Simulation summary

crystal & symmetry & case & functional & remark & result \\
\hline
orthorhombic KAgO$_{2}$ & Pmmm & neutral Ag vacancy (VAg), 32 atoms/cell & HSE06 & - & calculated energy gap between occupied and unoccupied states 0.680 eV; M$_{tot}$ per cell 3 Bohr magnetons; maximum site-projected spin moment 0.708 Bohr magnetons \\
orthorhombic Ti$_{2}$NbAl$_{3}$ & Cmmm & (1 0 0) face, thickness t = 9.9 Å & HSE06 & - & D(E) averaged from about 0.2 eV below to about 0.2 eV above E$_{F}$ 0.496 states/eV per atom \\
tetragonal FePd$_{2}$Au & P4/mmm & - & HSE06 & doubtful: the run may have ended in a false, metastable or unconverged electronic or spin state & maximum site-projected spin moment 3.524 Bohr magnetons \\
orthorhombic V$_{2}$WSi$_{6}$ & C222 & (0 0 1) face, thickness t = 6.4 Å & optB86b-vdW & - & D(E) averaged from about 0.2 eV below to about 0.2 eV above E$_{F}$ 0.984 states/eV per atom \\
tetragonal InGa$_{2}$As$_{2}$Sb & I-4m2 & - & PBEsol & - & ΔH$_{f}$ -0.18 eV atom⁻¹ \\
monoclinic LaY$_{3}$Sc$_{4}$O$_{12}$ & Pm & - & DD-r²SCANH & - & calculated widest DOS gap near the Fermi level E$_{F}$ 7.062 eV; calculated energy gap between occupied and unoccupied states 7.062 eV \\
In3Ga2Te5 & I4/mmm & (110) surface, 6.1 Å film & LDA & - & work function φ 4.75 eV \\
AlVO4 & F-43m & Ge substituting for Al, 1 in 8 & r2SCAN & - & unit cell dimension a 7.964 Å; average bond length at the dopant site (4 nearest neighbors) 1.725 Å; change in average atomic volume 0.529 % \\